Computed values

## Fe₆CAs₂ (P-31m), P = 10 GPa
PBEsol+DMFT results
largest lasting moment of a d shell in the paramagnet: 0.779 μB
largest instantaneous moment of a d shell: 1.914 μB
mass enhancement of the quasiparticles: 1.975

## Ti₃Au (Pm-3n), keeping the Zr₃Au lattice
PBEsol+DMFT results
largest lasting moment of a d shell in the paramagnet: 0.410 μB
largest instantaneous moment of a d shell: 1.730 μB
mass enhancement of the quasiparticles: 1.389

## CrPd₁₂ (Im-3)
PBEsol+DMFT results
remark: not the ground state
largest lasting moment of a d shell in the paramagnet: 3.403 μB
largest instantaneous moment of a d shell: 3.677 μB

## Ti₂Ir₂Zn (P4/mbm)
PBEsol+DMFT results
largest lasting moment of a d shell in the paramagnet: 0.116 μB
largest instantaneous moment of a d shell: 1.580 μB
mass enhancement of the quasiparticles: 1.105

## CuGa₄MnSe₈ (R3m), biaxially strained by +1.5% in the (0001) plane
PBEsol+DMFT results
largest lasting moment of a d shell in the paramagnet: 3.829 μB
largest instantaneous moment of a d shell: 3.963 μB

## Y₂CoNi (P4/mmm)
PBEsol+DMFT results
largest lasting moment of a d shell in the paramagnet: 0.589 μB
largest instantaneous moment of a d shell: 1.540 μB
mass enhancement of the quasiparticles: 1.909

## Mn₂FeNi₂CoAl₂ (P-4m2)
PBEsol+DMFT results
largest lasting moment of a d shell in the paramagnet: 3.191 μB
largest instantaneous moment of a d shell: 3.425 μB

## Cr₅Ir (P4/mmm), keeping the Co₅Ir lattice
PBEsol+DMFT results
largest lasting moment of a d shell in the paramagnet: 0.428 μB
largest instantaneous moment of a d shell: 2.071 μB
mass enhancement of the quasiparticles: 1.329

## chromous sulfide (CrS) (P6₃/mmc)
PBEsol+DMFT results
remark: not the ground state
largest lasting moment of a d shell in the paramagnet: 2.877 μB
largest instantaneous moment of a d shell: 3.238 μB

## WTiO₄ (I4₁md), biaxially strained by +0.8% in the (001) plane
PBEsol+DMFT results
largest lasting moment of a d shell in the paramagnet: 0.074 μB
largest instantaneous moment of a d shell: 1.224 μB
mass enhancement of the quasiparticles: 1.051

## MnFePdNi (P2/m)
PBEsol+DMFT results
remark: not the ground state
largest lasting moment of a d shell in the paramagnet: 3.614 μB
largest instantaneous moment of a d shell: 3.755 μB

## Pb₂HfNbO₆ (P4/mmm)
PBEsol+DMFT results
largest lasting moment of a d shell in the paramagnet: 0.400 μB
largest instantaneous moment of a d shell: 1.484 μB
mass enhancement of the quasiparticles: 1.360